Computed values

gas-phase reaction Ru(EtCp)(dmpd) + SiH(NH2)3 → RuH(dmpd) + Si(NH2)3(cyclo[C(CH2CH3)CHCHCHCH]), second reactant: a molecular model of a hydride on nitride; surface modeled: silicon nitride; dmpd: 2,4-dimethylpentadienyl by PBE0-D3(BJ)//ωB97X-D3(BJ) (remark: not checked against measurements; the saddle lies below the separated products; another of the model's groups binds in the highest saddle, which may lie too low) → activation enthalpy at 298 K (from separated reactants, singlet path) 163.7 kJ/mol
gas-phase reaction Zr(MeCp)2Me(OMe) + H2O → Zr(MeCp)2Me(OH) + MeOH by ωB97M-V//PBE0-D3(BJ) (remark: not checked against measurements; the saddle lies below the separated products; the barrier from the reactants' complex may be much higher) → activation enthalpy at 298 K (one step, from separated reactants) 10.7 kJ/mol, Gibbs energy of activation at 298 K and 1 bar (one step, from separated reactants) 62 kJ/mol, Gibbs energy of activation at 500 K and 1 bar (one step, from separated reactants) 97 kJ/mol, Gibbs energy of activation at 700 K and 1 bar (one step, from separated reactants) 131 kJ/mol
gas-phase reaction Ti(NEt2)4 + NH3 → Ti(NH2)(NEt2)3 + HNEt2 by PBE0-D3(BJ) (remark: not checked against measurements; the barrier from the reactants' complex may be much higher) → activation enthalpy at 298 K (one step, from separated reactants) 56.8 kJ/mol, activation entropy at 298 K and 1 bar (one step, from separated reactants) -182 J/(mol K)
the gas-phase reaction InH2(NEt2) → InH3 + EtN=CHMe by PBE0-D3(BJ) (remark: not checked against measurements) → activation enthalpy at 298 K (one step) 119.6 kJ/mol, activation entropy at 298 K and 1 bar (one step) -11 J/(mol K)
gas-phase reaction Zr(MeCp)2Me(OMe) + NH3 → Zr(MeCp)2Me(NH2) + MeOH by PBE0-D3(BJ)//ωB97M-V (remark: not checked against measurements; the saddle lies below the separated products; the barrier from the reactants' complex may be much higher) → activation enthalpy at 298 K (one step, from separated reactants) 60.6 kJ/mol
the gas-phase reaction AlH2Et → AlH3 + C2H4 by ωB97M-V//PBE0-D3(BJ) (remark: this method missed its lab check; the saddle lies below the separated products) → activation enthalpy at 298 K (one step) 119.1 kJ/mol, Gibbs energy of activation at 298 K and 1 bar (one step) 126 kJ/mol, Gibbs energy of activation at 500 K and 1 bar (one step) 129 kJ/mol, Gibbs energy of activation at 700 K and 1 bar (one step) 133 kJ/mol
gas-phase reaction SiCl3(CH2CH2CH3) + Si(OH)(OSiH3)3 → SiCl2(OH)(CH2CH2CH3) + SiCl(OSiH3)3, second reactant: a molecular model of a lone silanol; surface modeled: silica by PW6B95-D3(BJ)//ωB97X-D3(BJ) (remark: not checked against measurements; part of the path wasn't followed, so the barrier may be higher; a lower saddle may exist) → activation enthalpy at 298 K (from separated reactants, singlet path) 67.8 kJ/mol
reaction RhH(CO)4(g) + Si2H6(g) → Rh(SiH3)(CO)4(g) + SiH4(g) by ωB97M-V//ωB97X-D3(BJ) (remark: not checked against measurements) → activation enthalpy at 298 K (from separated reactants, singlet path) 217.9 kJ/mol
homogeneous gas reaction MoO2Cl2 + SiCl3 → MoO2Cl + SiCl4 (abstraction route) by CCSD(T)//ωB97X-D3(BJ) (remark: the same calculation in ωB97M-V missed its lab check on activation energies; its basis overbinds saddles with such heavy atoms, so the barrier is probably too low) → activation enthalpy at 298 K (from separated reactants, doublet path) -3.9 kJ/mol
the gas-phase reaction Mn(EtCp)2 + H2O → Mn(EtCp)(OH) + EtCpH by r2SCAN-D4//PBE0-D3(BJ) (remark: not checked against measurements; a ground state's spin is unsure; the products need a change of spin; the barrier from the reactants' complex may be much higher) → activation enthalpy at 298 K (one step, from separated reactants) 124.0 kJ/mol
gas-phase reaction between RuCl2(CO)3 and atomic H yielding RuCl(CO)3 and HCl by abstraction by PW6B95-D3(BJ)//ωB97X-D3(BJ) (remark: the same calculation in ωB97M-V missed its lab check on activation energies) → activation enthalpy at 298 K (from separated reactants, doublet path) -94.8 kJ/mol
the gas-phase reaction Ru(C6H6) + Si(OH)(NH2)3 → RuH(OSi(NH2)3)(C6H6), second reactant: a molecular model of a silanol on nitride; surface modeled: silicon nitride by ωB97M-V//ωB97X-D3(BJ) (ωB97X-V for some structures) (remark: not checked against measurements; another of the model's groups binds in the highest saddle, which may lie too low) → activation enthalpy at 298 K (from separated reactants, singlet path) -67.0 kJ/mol